Calculated properties

Within LDA, Co4P6N12S (I-43m) (remark: not the ground state) is found to have a largest local magnetic moment (spin contribution) of 2.482 μ_B.